{"compound": "MoP", "space_group": "P-6m2", "system": "-3% biaxial strain in the (11-20) plane", "method": "DFT-PBEsol", "mean density of states in a window of roughly ±0.2 eV centred on E_F [states/eV per atom]": 0.409, "⟨v_F⟩ [10⁵ m/s]": 5.991, "elastic strain energy [meV per atom]": 38.84, "average in-plane normal stress (+ tensile, − compressive) [GPa]": -14.75}
{"compound": "Hf4ZnInN2", "space_group": "P-6m2", "method": "DFT-r2SCAN", "mean density of states in a window of roughly ±0.2 eV centred on E_F [states/eV per atom]": 0.309}
{"compound": "Ca2Mg3Pd", "space_group": "R-3m", "method": "DFT-HSE06", "remark": "doubtful", "mean density of states in a window of roughly ±0.2 eV centred on E_F [states/eV per atom]": 0.385}
{"compound": "V4GaPb", "space_group": "P4/mmm", "method": "vdW-DF-cx", "mean density of states in a window of roughly ±0.2 eV centred on E_F [states/eV per atom]": 0.669}
{"compound": "delafossite PdCoO2", "space_group": "R-3m", "method": "HISS", "mean density of states in a window of roughly ±0.2 eV centred on E_F [states/eV per atom]": 0.066}
{"compound": "BiSbAs2", "space_group": "R3m", "system": "uniaxial strain ε = +1% along [1-100]", "method": "r2SCAN+D3(BJ)", "mean density of states in a window of roughly ±0.2 eV centred on E_F [states/eV per atom]": 0.148, "elastic strain energy [meV per atom]": 0.629, "uniaxial stress (tension positive) [GPa]": 0.730, "⟨v_F⟩ [10⁵ m/s]": 4.808}
{"compound": "AgAl5", "space_group": "Pmmm", "method": "DFT-r2SCAN", "remark": "doubtful", "mean density of states in a window of roughly ±0.2 eV centred on E_F [states/eV per atom]": 0.311}
{"compound": "Cu2Te2S", "space_group": "C2/m", "system": "-3% (001) biaxial strain", "method": "optB86b-vdW", "mean density of states in a window of roughly ±0.2 eV centred on E_F [states/eV per atom]": 0.516}